Computed values

[the study of a defect in DD-RSH-CAM (on r2SCAN's structures)] K2SrBr3Cl (C2), Br vacancy: DD-RSH-CAM depth of the anion-vacancy donor level below the CBM = 1.33 eV, DD-RSH-CAM acceptor transition level of the defect relative to the valence band maximum = 6.68 eV, min(ET − EV, EC − ET) for the deepest defect level in DD-RSH-CAM = 1.33 eV